{"compound": "tetragonal GaZn2Nb", "space_group": "#123", "method": "r2SCAN meta-GGA", "states at the Fermi level per eV per atom of its element (Nb 4d)": 0.54, "states at the Fermi level per eV per atom of its element (Zn 3d)": 0.010, "states at the Fermi level per eV per atom of its element (Ga 4s)": 0.003, "states at the Fermi level per eV per atom of its element (Ga 4p)": 0.13}
{"compound": "RhGeTe4", "space_group": "Cmc21", "method": "r2SCAN+rVV10", "states at the Fermi level per eV per atom of its element (Rh 4d)": 0.25, "states at the Fermi level per eV per atom of its element (Ge 4s)": 0.020, "states at the Fermi level per eV per atom of its element (Ge 4p)": 0.057, "states at the Fermi level per eV per atom of its element (Te 5s)": 0.013, "states at the Fermi level per eV per atom of its element (Te 5p)": 0.34}
{"compound": "orthorhombic IrFeHf", "space_group": "#74", "method": "r2SCAN meta-GGA", "states at the Fermi level per eV per atom of its element (Hf 5d)": 0.57, "states at the Fermi level per eV per atom of its element (Fe 3d)": 0.60, "states at the Fermi level per eV per atom of its element (Ir 5d)": 0.30}
{"compound": "hexagonal AgHf6As2", "space_group": "#189", "method": "r2SCAN meta-GGA", "states at the Fermi level per eV per atom of its element (Hf 5d)": 0.82, "states at the Fermi level per eV per atom of its element (Ag 4d)": 0.14, "states at the Fermi level per eV per atom of its element (As 4s)": 0.011, "states at the Fermi level per eV per atom of its element (As 4p)": 0.091}